Computed values

Formula  Case  Method  Remark  Result
pyridine adsorbed on fluorinated monoclinic HfO2(-111), with 18.3 F per nm²  adsorbed as the whole molecule, 0.76 per square nanometre  RPA@PBEsol//r²SCAN+rVV10  not checked against measurements; the surface is metastable, as it has a lower form; a bond of the surface opens  Ead (negative values indicate attraction to the surface) -1.39 eV
SiH3(NMe2) adsorbed on bare wurtzite ZnO(10-10)  coverage 0.75 per nm², intact  RPBE-D3//r²SCAN+rVV10  not checked against measurements; at best metastable, as a reacted form is lower in r2SCAN+rVV10  Ead (negative values indicate attraction to the surface) -1.45 eV
hexafluorobutadiene adsorbed on Si0.5Ge0.5(100)-(2×1), with one H on each dimer atom  coverage 0.82 per nm², intact  r²SCAN+rVV10  not checked against measurements; one random arrangement of the alloy; at best metastable, as a reacted form is lower in r2SCAN+rVV10  Ead (negative values indicate attraction to the surface) -0.34 eV
Ti(OMe)4 adsorbed on hydroxylated anatase TiO2(001), with 4.7 terminal OH per nm²  adsorbed as the whole molecule, 0.78 per square nanometre  r²SCAN+rVV10  not checked against measurements; the real surface's reconstruction is left out; counts from the monomer, though the vapour can be largely dimers  Ead (negative values indicate attraction to the surface) -2.34 eV
NH3 adsorbed on Si-terminated ZrSi2(021) (axes c < a < b)  -  r²SCAN+rVV10//rev-vdW-DF2  the same calculation in rev-vdW-DF2 missed its lab check  adsorption energy, with more negative values meaning stronger binding -1.02 eV
BCl3 adsorbed on the hydroxylated (110) surface of rutile SnO2 carrying 4.7 terminal and 4.7 bridging OH per nm²  adsorbed as the whole molecule, 0.78 per square nanometre  rev-vdW-DF2//r²SCAN+rVV10  not checked against measurements; depends on the slab's thickness  Ead (negative values indicate attraction to the surface) -1.11 eV
N2O/β-Si3N4(0001) with 6.0 OH and 6.0 NH per nm²  adsorbed as the whole molecule, 0.67 per square nanometre  RPBE-D3//r²SCAN+rVV10  not checked against measurements; the surface is metastable, as it has a lower form  Ead (negative values indicate attraction to the surface) -0.23 eV
C2H4 adsorbed on bare Ir(111)  coverage 0.98 per nm², intact  r²SCAN+rVV10  this method missed its lab check  Ead (negative values indicate attraction to the surface) -1.45 eV